## NiCoRu (space group P3m1), (11-20) facet, slab thickness = 5.2 Å
GGA-PBE results
net magnetic moment μ: 0.84 μB/atom

## Cs2TiPCl (space group P-6m2), (11-20) surface, 4.3 Å film
GGA-PBEsol results
net magnetic moment μ: 0.40 μB/atom

## NiCO3 (space group R-3c)
HSE results
remark: not the ground state
net magnetic moment μ: 0.40 μB/atom

## NiPtRu2 (space group P3m1), (11-20) facet, slab thickness = 4.0 Å
DFT-LDA results
net magnetic moment μ: 0.08 μB/atom

## FeCoTe2 (space group Imm2)
GGA-PBEsol results
net magnetic moment μ: 0.38 μB/atom

## NiPtFe (space group P3m1), (11-20) facet, slab thickness = 5.3 Å
GGA-PBE results
net magnetic moment μ: 1.32 μB/atom

## Co (space group Fm-3m), (111) surface, 4.1 Å film
r²SCAN results
net magnetic moment μ: 1.86 μB/atom

## NiPt (space group R-3m), (10-10) surface, 3.9 Å film
GGA-PBE results
net magnetic moment μ: 0.58 μB/atom

## BiFeO3 (space group R3c)
r²SCAN results
remark: not the ground state
net magnetic moment μ: 0.95 μB/atom
measured: BiFeO3 (perovskite): saturation moment per atom = 0.01 μB (in a saturating field, 5 K, weak ferromagnetism of canted antiferromagnet, epitaxial film, SQUID magnetometry)

## CrGeTe2 (space group P-3m1), (10-10) facet, slab thickness = 10.8 Å
GGA-PBE results
net magnetic moment μ: 1.00 μB/atom

## bcc Fe (space group Im-3m), (111) facet, slab thickness = 4.9 Å
GGA-PBE results
net magnetic moment μ: 2.70 μB/atom

## PbRuFe2 (space group Fm-3m), (110) facet, slab thickness = 4.3 Å
GGA-PBE results
net magnetic moment μ: 1.50 μB/atom

## Co2Rh (space group P-3m1), (10-10) facet, slab thickness = 11.3 Å
GGA-PBEsol results
net magnetic moment μ: 1.39 μB/atom

## Ni2PdPt (space group Pmmm)
DFT-LDA results
net magnetic moment μ: 0.47 μB/atom

## MoGeO4 (space group Cmmm), (010) facet, slab thickness = 10.1 Å
GGA-PBE results
remark: not the ground state; doubtful
net magnetic moment μ: 0.26 μB/atom

## MnSr2O4, thin film exposing the (001) face, ca. 12 Å thick, outermost strontium exchanged for lead
GGA-PBE results
net magnetic moment μ: 0.43 μB/atom

## PdPtCo2 (space group Pmmm), (110) facet, slab thickness = 8.7 Å
GGA-PBE results
net magnetic moment μ: 1.15 μB/atom

## Sn2Fe (space group I4/mcm), (101) facet, slab thickness = 10.2 Å
GGA-PBEsol results
remark: not the ground state
net magnetic moment μ: 0.57 μB/atom

## Co2MoVSi2 (space group P-4m2)
AM05 results
net magnetic moment μ: 0.00 μB/atom

## Ni3Fe2, thin film exposing the (100) face, slab thickness ca. 7 Å, Miller indices {211} in the underlying cubic lattice, Pd substitution at the outermost Fe positions
GGA-PBE results
net magnetic moment μ: 1.03 μB/atom

## MnRh, (110) film, about 8 Å thick
revPBE results
net magnetic moment μ: 2.01 μB/atom

## NiFe2 (space group P-3m1), (10-10) facet, slab thickness = 7.0 Å
GGA-PBE results
net magnetic moment μ: 1.94 μB/atom

## MnTiP2 (space group P-3m1)
revTPSS results
net magnetic moment μ: 0.68 μB/atom

## CrMgK2F6 (space group I4/mmm)
vdW-DF-cx+U results
net magnetic moment μ: 0.40 μB/atom

## FeSr2O3Cl (space group P4/nmm), (100) facet, slab thickness = 9.7 Å
GGA-PBEsol results
remark: not the ground state
net magnetic moment μ: 0.62 μB/atom

## AgCu3Co4 (space group P-6m2)
optB86b-vdW results
net magnetic moment μ: 0.77 μB/atom

## VTiO4 (space group I-4m2), (100) facet, slab thickness = 7.5 Å
GGA-PBEsol results
net magnetic moment μ: 0.13 μB/atom

## Co3IrRu (space group I4mm), (110) facet, slab thickness = 3.7 Å
r²SCAN results
net magnetic moment μ: 1.30 μB/atom

## Ni3Fe2Mn (space group P2/m)
GGA-PBEsol results
net magnetic moment μ: 1.46 μB/atom

## CuNi (space group C2/m), (100) facet, slab thickness = 12.1 Å
revPBE results
net magnetic moment μ: 0.12 μB/atom

## AlTiO3 (space group R-3), (11-20) facet, slab thickness = 9.9 Å
GGA-PBE results
net magnetic moment μ: 0.20 μB/atom

## Pd2CoFe (space group Pmmm), (110) facet, slab thickness = 8.7 Å
DFT-LDA results
net magnetic moment μ: 1.38 μB/atom